Simulation summary

At the DFT (PBEsol) level, Be3 Hg1 S1 Te3 (No. 160) shows a mean atomic volume of 22.7 Å³/atom.
At the DFT (PBEsol) level, Cr1 Ru5 (No. 38) shows a mean atomic volume of 13.0 Å³/atom.
At the DFT (r2SCAN) level, Ca3Pd4Sn2 (C2/m) shows a mean atomic volume of 22.7 Å³/atom.
According to PET-MAD-S 1.6 (machine-learned potential), SrMgAg2Zn (C2) has a mean atomic volume of 22.9 Å³/atom.
At the hybrid DFT (HSE06) level, Cd1 Cu2 Ge1 S1 Te3 (No. 8) shows a mean atomic volume of 26.5 Å³/atom.
According to rev-vdW-DF2, Ir3 Si2 Ta1 (No. 123) has a mean atomic volume of 14.1 Å³/atom.
At the DFT (r2SCAN) level, GaB2As2Sb (Imm2) shows a mean atomic volume of 17.8 Å³/atom.
According to PET-OMAD-S (machine-learned potential), Hf3 Pd8 Pt4 Zr1 (No. 139) has a mean atomic volume of 15.6 Å³/atom.